ordered In0.125Al0.875N (space group Cm, #8), C dopant on a N site, an ordered alloy, on the 2a site with 4 Al neighbours at a mean 1.92 Å / HSE06 hybrid DFT (remark: the host's gap may be too narrow; not checked against measurements) / ε(1+/0) − Ev 0.38 eV / Ec − ε(1+/0) 4.17 eV / ε(0/1-) − Ev 1.56 eV / Ec − ε(0/1-) 2.99 eV
monoclinic HfO2, C dopant on an O site, in its lowest form at each charge / HSE06 hybrid DFT (remark: its two charges lie on unlike sites or axes; not checked against measurements) / ε(1+/2-) − Ev 2.98 eV / pressure coefficient of the (+1/-2) transition level relative to the valence band maximum 11 meV/GPa / pressure coefficient of EC − ε(+1/-2) -11 meV/GPa
B-site Cu substitutional in a freestanding hexagonal BN sheet / r²SCAN+rVV10 (remark: such values missed their lab check) / ε(0/1-) − Ev 2.65 eV / position of the 0/-1 defect transition level relative to E_vac -3.39 eV
β-Si3N4, Rh dopant on a Si site, net spin 0 μB at charge +1 and 1 μB at charge 0 / DD-r²SCAN / ε(1+/0) − Ev 1.51 eV / Ec − ε(1+/0) 5.44 eV
O on an outer site of N in free-standing monolayer WSi2N4 / dielectric-dependent range-separated hybrid r²SCAN (remark: such values missed their lab check) / ε(1+/1-) − Ev 2.33 eV / Ec − ε(1+/1-) 0.93 eV / position of the +1/-1 defect transition level relative to E_vac -3.46 eV
cubic CeO2, As dopant on an O site / DD-RSH-CAM (remark: r2SCAN misplaces the host's 4f levels; this method missed its lab check) / ε(5+/3+) − Ev 3.28 eV / Ec − ε(5+/3+) 1.86 eV
interstitial Sc in amorphous Si3N4, mean over cells' lowest sites / PBEsol on r²SCAN geometries (remark: not checked against measurements; a learned potential made the glass; the guest binds to a flaw of the glass in some cells) / ε(3+/1+) − Ev 0.80 eV
ZrO2 (space group P42/nmc), interstitial Na / r²SCAN with HSE06 band edges + a polaron self-interaction correction (remark: a lower state may be missing; the host's gap may be too narrow) / ε(1+/0) − Ev 5.25 eV / Ec − ε(1+/0) 0.46 eV
carbon substituting for sulfur in a free-standing black-phosphorus-like puckered SnS monolayer / rev-vdW-DF2 (remark: an unsure charge correction; its spin or shape changed in this method; such values missed their lab check) / ε(2+/1+) − Ev 0.05 eV / Ec − ε(2+/1+) 1.45 eV / position of the +2/+1 defect transition level relative to E_vac -4.74 eV
zinc-blende InP, complex of an In vacancy and a N dopant on a P site, in its lowest form at each charge / HSE06 hybrid DFT / ε(2-/3-) − Ev 0.88 eV / pressure coefficient of the (-2/-3) transition level relative to the valence band maximum -27 meV/GPa / pressure coefficient of EC − ε(-2/-3) 115 meV/GPa
ferroelectric TaLiO3, interstitial Cl / G₀W₀@r²SCAN + r²SCAN relaxation energies (remark: a lower state may be missing; a charge may not be stable; the host's gap is unsure; the guest may have taken a host atom's site; not converged with the cell's size; not checked against measurements) / ε(3+/2+) − Ev 2.07 eV / ε(2+/1+) − Ev 1.84 eV
alpha-SnO (space group P4/nmm), P on Sn's site / DD-RSH-CAM + a hydrogenic model with r²SCAN's band mass (remark: an unsure finite-size correction; the host's gap may be too wide; this method missed its lab check) / ε(1+/0) − Ev 0.49 eV / Ec − ε(1+/0) 0.01 eV
ordered Hf0.5Zr0.5O2 (space group Pc, #7), W dopant on a Hf site, net spin 1 μB at charge -5 and 0 μB at charge -6 / DD-r²SCAN (remark: one charge is never the lowest (negative U); the same atoms are lower as another defect; an unsure charge correction; the host itself traps this carrier about as well) / ε(5-/6-) − Ev 5.99 eV / Ec − ε(5-/6-) 0.34 eV
an extra Cu atom in amorphous GeSe2, mean over cells' lowest sites / r²SCAN+rVV10 on r²SCAN geometries (remark: not checked against measurements; a learned potential made the glass; the guest binds to a flaw of the glass in some cells; a charge between them is left out, as it didn't stay on the guest) / ε(1+/1-) − Ev 0.58 eV
4H-SiC, interstitial Ru / HSE06 hybrid DFT (remark: a lower state may be missing; less sure for a partly filled d or f shell; the host's gap may be too narrow; this method missed its lab check) / ε(2+/1+) − Ev 2.10 eV / Ec − ε(2+/1+) 1.04 eV / ε(1+/1-) − Ev 2.20 eV / Ec − ε(1+/1-) 0.94 eV / ε(1-/2-) − Ev 2.43 eV / Ec − ε(1-/2-) 0.71 eV
zinc-blende ZnSe (space group F-43m, #216), interstitial Fe / HSE06 hybrid DFT (remark: a lower state may be missing; less sure for a partly filled d or f shell; the host's gap may be too narrow; this method missed its lab check) / ε(2+/1+) − Ev 1.10 eV / Ec − ε(2+/1+) 1.32 eV